Simulation summary

tetragonal SrBe2N2 (I4/mcm, No. 140) by DFT-r2SCAN => bulk modulus B_0 113 GPa
NbCrGe (P-62m) by PBEsol+DMFT at 600 K with a fixed double counting => share of the density of states projected onto magnetic ions at the poorer gap edge in dynamical mean-field theory (0 if there is no gap or a wide band sets it) 0.00 %, site-averaged persistent magnetic moment μ_Cr in DMFT 1.62 Bohr magnetons
hexagonal CoIr (P-6m2, No. 187), (10-10) face by DFT-r2SCAN => specific surface energy 2.4 J m⁻²
chalcopyrite lithium aluminum telluride by the RPA on a second structure type (on r2SCAN's orbitals) => random phase approximation (RPA) energy difference, α-NaFeO2-type minus given structure 122 meV atom⁻¹, unsigned energy difference vs. the polymorph isostructural with α-NaFeO2 (RPA) 122 meV atom⁻¹
Pd8In (I4/mmm), (301) surface by DFT-r2SCAN => specific surface energy 1.4 J m⁻²
MgB4 (Pnma) by DFT-PBEsol => formation energy from the elements -0.1 eV atom⁻¹; vs observed: formation enthalpy -25.1 kcal/mol, or -0.218 eV/atom (298 K, high-temperature equilibrium)
orthorhombic ZrTaP (Pnma, No. 62) by r2SCAN+rVV10 => bulk modulus B_0 194 GPa
monoclinic LaAgZnAs2 (P21/m, No. 11) by DFT-r2SCAN => clamped-ion permittivity ε_∞ computed with the r2SCAN functional 15.38
rhombohedral Zn2In2O5 (R3m, No. 160) by DFT-HSE06 => computed direct band gap 2.46 eV, computed SOC-corrected band gap 2.45 eV; vs observed: Zn2In2O5 (phase not stated): band gap 2.9 eV (3.6e+20 carriers per cm³)
tetragonal TaCo2Al5 (I4/mmm, No. 139) by DFT-r2SCAN => bulk modulus B_0 162 GPa
2H-zinc sulfide by QSGW with the vertex => smallest direct gap in vertex-corrected quasiparticle self-consistent GW 3.97 eV, fundamental gap from vertex-corrected quasiparticle self-consistent GW 3.97 eV; vs observed: band gap 3.91 eV (2H, 2 K, gap at Gamma)
CaV2O5 (Pmmn) by r2SCAN+U => calculated density 3.69 g/cc
tetragonal ordered MgSe0.2S0.8 (I4/mmm, No. 139) by r2SCAN+rVV10 => bulk modulus B_0 78 GPa
tetragonal Al2CS (I-42d, No. 122) by DFT-r2SCAN => Fröhlich phonon emission time of a hot electron 12.0 fs, hot-electron energy loss rate due to polar optical phonons 6.403 eV/ps, hot-electron mass 0.347 m0, 1/ε_∞ − 1/ε_0 entering the cooling rate 0.0651
tetragonal K2HgGeTe4 (I-42m, No. 121) by r2SCAN+rVV10 => V/N 33 Å^3/atom
tetragonal Sr2IrN2 (I4/mmm, No. 139) by DFT-r2SCAN => modulus of rigidity 43 GPa, Young's modulus of elasticity 109 GPa
trigonal HgPdSeO6 (P-31c, No. 163) by r2SCAN+rVV10 => V/N 12 Å^3/atom
hexagonal ThZn3 (P63/mmc, No. 194) by DFT-r2SCAN => formation energy from the elements -0.3 eV atom⁻¹
rock salt strontium selenide by DFT-HSE06 => computed direct band gap 3.74 eV; vs observed: smallest direct gap 4.47 eV (NaCl type, single crystal, 2 K, direct gap at X point)
orthorhombic Hf2Ti3Ga4 (Cmcm, No. 63) by DFT-PBEsol => calculated density 8.62 g/cc, energy relative to competing phases 50 meV atom⁻¹, electronic density of states at the Fermi level N(E_F) 1.11 per eV per atom
NaCrSi2O6 (C2/c), (110) surface by r2SCAN+U => specific surface energy 1.2 J m⁻²
rhombohedral DyUN2 (R-3m, No. 166) by DFT-r2SCAN => formation energy from the elements -1.8 eV atom⁻¹
monoclinic Sr2VO(PO4)2 (Cc, No. 9) by r2SCAN+U => computed bandgap energy 1.4 eV
orthorhombic Sr3Pd3Ga2 (Pnma, No. 62) by DFT-r2SCAN => relative volume change on filling with hydrogen 2.3 %, average binding energy per H atom in the voids 0.50 eV, hydrogen uptake in atoms per formula unit 1, decomposition energy after filling with hydrogen (negative if stable) 31 meV atom⁻¹, volume expansion per absorbed hydrogen atom 4.47 Å^3
alpha-gallium phosphate by G₀W₀@r2SCAN => computed difference between the direct and fundamental G0W0 band gaps without excitonic effects 0.14 eV
tetragonal HfAg (P4/nmm, No. 129) by optB86b-vdW => V/N 19 Å^3/atom
hexagonal HfCuGa (P63mc, No. 186) by MS2 => calculated density 10.95 g/cc, electronic density of states at the Fermi level N(E_F) 0.22 per eV per atom
LaCo4B (P6/mmm), (10-11) surface by DFT-r2SCAN => specific surface energy 1.7 J m⁻²
V6IrSi (Pm-3) by DFT-r2SCAN => bulk modulus B_0 230 GPa
hexagonal Sb2Si3O9 (P63/m, No. 176) by r2SCAN+rVV10 => modulus of rigidity 43 GPa, Young's modulus of elasticity 101 GPa
Cd2SnSe4 (I-4) by r2SCAN+rVV10 => magnetic moment per atom 0.0 μ_B/atom
KLi2YI6 (R3) by r2SCAN+rVV10 => bulk modulus B_0 17 GPa